DFT results

Crystal & Symmetry & Case & Functional & Remark & Result \\
\hline
Sb2GaP3 & P-6m2 & - & DFT (LDA) & - & theoretical band gap 0.00 eV \\
SiGeC14 & Imm2, No. 44 & +3% biaxial strain in the (001) plane & GFN1-xTB (tight binding) & - & energy relative to the unstrained cell 28.26 meV/atom; mean in-plane stress, positive in tension 20.45 GPa \\
Cu4SbAs & P4mm & +0.75% biaxial strain in the (001) plane & PBE+D3(BJ) & - & density of states within about 0.2 eV of the Fermi level 0.339 states/eV per atom \\
Ti3HfO8 & P2, No. 3 & +3% biaxial strain in the (001) plane & DFT-r2SCAN & doubtful & mean electron mass 3.05 m_e \\
Ga3InAs4 & Amm2, No. 38 & - & GFN1-xTB (tight binding) & - & volume 24.3 Å³/atom \\
HgSnSeTe & R3m, No. 160 & - & WC & - & density of states within about 0.2 eV of the Fermi level 0.432 states/eV per atom; mean Fermi velocity 6.938 10⁵ m/s \\
Mo2W2S5Se3 & - & two-dimensional structure, +3.6% uniaxial strain in its plane, at right angles to a shortest lattice vector & GFN1-xTB (tight binding) & - & theoretical smallest direct gap 1.524 eV \\
CaAl2Si2-type Cd2BaAs2 & - & - & DFT-PBE & - & elastic constant C44 22.60 GPa; Poisson's ratio (Hill average) 0.256; longitudinal speed of sound in a polycrystal 3.642 km/s; transverse speed of sound in a polycrystal 2.085 km/s; elastic Debye temperature 225.9 K \\
MnMg & Pm-3m, No. 221 & - & MACE-MPA-0 (machine-learned potential) & not the ground state & volume 16.9 Å³/atom \\
HfZrN2 & P4/mmm, No. 123 & - & PET-OMat-S (machine-learned potential) & - & bulk modulus 247 GPa \\
ReMoS4 & Pm, No. 6 & +2% biaxial strain in the (001) plane & PBE+D3(BJ) & - & longest distance from Mo to its first shell of neighbours 2.454 Å; strain normal to the (001) plane -1.591 % \\
VBiAs2Cl2 & P-6m2, No. 187 & - & PBE+D3(BJ) & - & density of states within about 0.2 eV of the Fermi level 0.774 states/eV per atom; spin polarisation near the Fermi level 55.83 %; largest spin moment on one atom 0.749 μB \\